DFT results

Ta6Pt7 (R-3m, #166) was studied in optB86b-vdW+SOC, where its near-Fermi-level density of states (DOS, window half-width ≈ 0.4 eV) equals 0.780 states/eV per atom. Sn4Ge10SiC (P1, #1) (-0.75% biaxial strain in the (001) plane) was studied in PET-OMAD-S (machine-learned potential), where its volume equals 23.3 A^3/atom. Pb3Hg3S2Te4 (P3m1, #156) was studied in LAK (remark: doubtful: it includes the strain energy of another functional's geometry), where its formation enthalpy equals -0.19 eV per atom. C10H10F6ClN2P (C2/m, #12) (+4.5% shear strain between [100] and [010]) was studied in HSE06+D3, where its hole eff. mass (directional harmonic avg.) equals 8.032 m_e, its ΔE vs. the undeformed cell equals 0.149 meV per atom and its τ equals 0.048 GPa. NiAs-type BeTe (at 5 GPa) was studied in PBEsol, where its calculated energy band gap equals 0.00 eV. As measured, BeTe (zinc blende, F-43m) at ambient pressure has a band gap of 2.8 eV (300 K, indirect, optical reflection). V2CAs2 (R-3m) (+1.5% biaxial strain in the (0001) plane, other dimensions held) was studied in r²SCAN+D3(BJ), where its average nearest-neighbor distance equals 2.264 Å, its shortest As–X distance (X in the first shell) equals 2.582 Å and its maximum distance from As to its first-shell neighbors equals 2.582 Å. Mn5CoZn4 (P4/mmm, #123) was studied in PBEsol, where its near-Fermi-level density of states (DOS, window half-width ≈ 0.2 eV) equals 0.447 states/eV per atom, its spin polarization near the Fermi level equals -27.60 %, its arithmetic mean of the Voigt and Reuss shear moduli equals 69.41 GPa, its polycrystalline Young's modulus (Hill) equals 180.0 GPa, its elastic stiffness c11 equals 196.2 GPa and its elastic stiffness c12 equals 124.5 GPa. Pd2AuMg (P42/mmc, #131) (+1.5% uniaxial strain along [110]) was studied in EAM (force field), where its ΔE vs. the undeformed cell equals 0.861 meV per atom and its applied uniaxial stress (σ > 0 for tension) equals 1.159 GPa.